Relaxed structures from a DFT study of the aqueous cleavage of the Ge-Ge bond of Ge(OGeH3)(GeH3)2-GeH3 (a cluster model of germanium under its native oxide) by F⁻; 3 further explicit waters

They can include metastable forms and fragments. Learned potentials proposed many of the starting structures.

The reactants' complex (1 F, 5 Ge, 18 H and 4 O atoms, charge -1, singlet), relaxed in B3LYP-D4 in a continuum of water:
28
pbc="F F F"
Ge -1.685 -0.043 -2.414
O -0.672 0.077 -0.904
Ge 1.067 -0.524 -0.733
Ge 0.986 -2.955 -1.002
Ge 2.399 0.58 -2.465
Ge 1.741 0.142 1.518
F -2.476 1.482 2.523
O -2.184 -0.829 1.292
O -1.222 2.479 0.43
O -0.771 1.397 4.455
H -1.012 0.822 -3.493
H -1.734 -1.524 -2.824
H -3.056 0.501 -1.993
H 2.305 -3.579 -0.5
H 0.792 -3.351 -2.48
H -0.182 -3.538 -0.18
H 3.896 0.315 -2.2
H 2.154 2.103 -2.448
H 2.049 0.04 -3.867
H 1.661 1.669 1.697
H 3.202 -0.307 1.736
H 0.858 -0.537 2.584
H -1.649 -0.563 0.514
H -2.323 0.022 1.784
H -0.986 1.664 -0.064
H -1.702 2.14 1.231
H -1.431 1.429 3.701
H -0.027 0.887 4.102

The products' complex (1 F, 5 Ge, 18 H and 4 O atoms, charge -1, singlet), relaxed in B3LYP-D4 in a continuum of water:
28
pbc="F F F"
Ge 1.498 -2.144 0.23
O 0.236 -0.863 0.135
Ge 0.544 0.993 0.526
Ge 2.272 1.503 -1.125
Ge -1.773 1.739 0.367
Ge -0.892 -0.493 -3.164
F 0.907 2.923 1.205
O -0.893 -0.773 3.571
O 1.146 0.538 2.22
O -1.995 -1.854 1.195
H 1.304 -2.919 1.549
H 2.887 -1.479 0.186
H 1.29 -3.073 -0.982
H 1.843 2.737 -1.948
H 3.601 1.854 -0.419
H 2.545 0.347 -2.112
H -2.285 2.13 1.772
H -1.849 2.997 -0.525
H -2.743 0.69 -0.219
H -1.951 -1.221 -2.321
H 0.403 -1.318 -3.198
H -1.421 -0.324 -4.603
H -0.148 -0.293 3.139
H -1.369 -1.179 2.815
H 1.381 1.373 2.655
H -0.611 0.894 -2.564
H -2.736 -1.315 0.878
H -1.191 -1.469 0.738

An intermediate (1 F, 5 Ge, 18 H and 4 O atoms, charge -1, singlet), relaxed in B3LYP-D4 in a continuum of water:
28
pbc="F F F"
Ge -0.813 2.504 1.99
O -0.048 1.027 1.222
Ge -0.734 -0.656 1.202
Ge 1.089 -2.192 0.638
Ge -3.032 -0.613 0.341
Ge -0.835 -1.256 -2.817
F -0.967 -0.923 2.995
O 2.74 1.05 1.521
O 0.609 1.532 -1.465
O 3.257 0.896 -1.27
H -2.323 2.235 2.076
H -0.462 3.656 1.04
H -0.164 2.661 3.373
H 1.875 -1.674 -0.573
H 0.481 -3.571 0.335
H 2.002 -2.285 1.874
H -3.291 -1.873 -0.497
H -3.22 0.653 -0.51
H -3.991 -0.583 1.547
H 0.037 -1.751 -4.071
H -2.239 -1.408 -3.576
H -0.906 -2.707 -2.146
H 1.759 1.031 1.466
H 3.021 0.986 0.583
H 0.144 0.755 -1.875
H 0.381 1.446 -0.512
H 2.299 1.109 -1.42
H 3.33 -0.049 -1.471
